First-principles data

We ran PBEsol on NiS2O8 (R3) and found that its a-axis length is 7.902 Å and its lattice constant c is 22.04 Å.
We ran PBEsol on Zn$_{\mathrm{In}}$ in monoclinic Sc$_3$In$_2$N$_5$ (C2/m, #12) (1/6 substitution) and found that its a-axis length is 10.60 Å, its lattice parameter b is 3.193 Å, its lattice constant c is 7.788 Å, its average distance from the dopant site to its 6 nearest neighbors is 2.291 Å and its lattice volume change on a per-atom basis is -1.229 %.
Measurements on HfNi5 (F-43m) find a = 6.69 Å (fcc). When AuBe5-type HfNi$_5$ is calculated with PBE, the a-axis length is 6.678 Å.
When Sn substituting for In in CuInO2 (P63/mmc) (under -3.6% of biaxial strain in the (0001) plane, 12.5% Sn) is calculated with PBEsol, the a-axis length is 3.181 Å, the lattice constant c is 11.86 Å, the average distance from the dopant site to its 6 nearest neighbors is 2.100 Å and the lattice volume change on a per-atom basis is 0.575 %.